Within G0W0@ωB97X-D3(BJ)//ωB97X-D3(BJ), gaseous Ir(iPr-amd)(CO)2 (name: dicarbonyl(N,N'-diisopropylacetamidinato)iridium) (remark: not checked against measurements) is found to have a binding energy of the occupied level numbered 19 from the HOMO, degenerate sets counted once of 15.4 eV, a binding energy of the occupied level numbered 20 from the HOMO, degenerate sets counted once of 15.6 eV, a binding energy of the occupied level numbered 21 from the HOMO, degenerate sets counted once of 15.6 eV, a binding energy of the occupied level numbered 22 from the HOMO, degenerate sets counted once of 15.8 eV, a binding energy of the occupied level numbered 23 from the HOMO, degenerate sets counted once of 15.9 eV and a binding energy of the occupied level numbered 24 from the HOMO, degenerate sets counted once of 16.6 eV.
gaseous Mo(EtCp)2H2 (name: bis(ethylcyclopentadienyl)dihydridomolybdenum) was studied in G0W0@ωB97X-D3(BJ)//ωB97X-D3(BJ) (remark: not checked against measurements), where its binding energy of the occupied level numbered 19 from the HOMO, degenerate sets counted once equals 20.2 eV, its binding energy of the occupied level numbered 20 from the HOMO, degenerate sets counted once equals 22.3 eV, its binding energy of the occupied level numbered 21 from the HOMO, degenerate sets counted once equals 24.5 eV and its binding energy of the occupied level numbered 22 from the HOMO, degenerate sets counted once equals 26.8 eV.